Calculated properties

| crystal | system | functional | remark | result |
|---|---|---|---|---|
| amorphous In-Ga oxide (In:Ga = 2:1) | O atom (bonded to 3 In and 1 Ga; 2.55 Å from the defect) at interstitial H (charge +1; as a hydroxyl; nearest metals In at 2.5 Å, In at 2.5 Å, In at 2.8 Å, In at 3.0 Å and In at 3.1 Å) | HSE06 on r²SCAN geometries | such values missed their lab check; a learned potential made the glass | electric quadrupole coupling constant C_Q of the O-17 nucleus 3.40 MHz |
| O vacancy near the interface of SiO2 deposited on the polar faces of Al0.25Ga0.75N | 1.1 Å into the amorphous SiO2 from interface 2, the N face, (000-1), of Al0.25Ga0.75N against SiO2, total charge 0, reaction: Si-Si + H2 → Si-H + H-Si | HSE06 | one path at one site in one model; not checked against measurements | energy barrier from the initial state to the transition state 2.49 eV; reverse activation energy 1.84 eV; reaction energy, ΔE 0.65 eV |
| normal Si–N bond close to the interface of nitrided SiO2 on Si(001) | 1.5 Å into the amorphous SiO2 from interface 1, total charge 0, reaction: Si-N + NH3 → Si-NH2 + H-N | RPBE + transition-state theory with a kT/h prefactor | one path at one site in one model; the bonds that change differ from those named; not checked against measurements | log10 k_f (k_f in s⁻¹, ZPE-corrected) at 125 °C 3.5; log10 k_f (k_f in s⁻¹, ZPE-corrected) at 400 °C 7.6; log10 of the backward rate constant in s⁻¹, including ZPE correction, at 125 °C 8.4; log10 of the backward rate constant in s⁻¹, including ZPE correction, at 400 °C 10.5 |
| amorphous InGaZnO4 of low density (4.75 g/cm³) | O atom (neighbours In at 2.13 Å (which has 4 O), In at 2.13 Å (5 O), Zn at 2.17 Å (4 O), In at 2.27 Å (5 O); 2.28 Å from the defect) at an O vacancy (charge +2; the missing O was bonded to 3 In and 1 Ga; nearest metals In at 2.4 Å, In at 2.6 Å, Ga at 2.7 Å, In at 3.0 Å and Zn at 3.6 Å), 1 eV broadening, energy scale calibrated to ZnO's measured peak | LAK with a full core hole on r²SCAN geometries | not checked against measurements; a learned potential made the glass; the structure isn't a minimum in HSE06; includes a lasting rearrangement of the glass | O K-edge absorption cross section at the 1st of 3 peaks 1.04 Mb; O K-edge absorption cross section at the 2nd of 3 peaks 0.69 Mb; O K-edge absorption cross section at the 3rd of 3 peaks 0.57 Mb |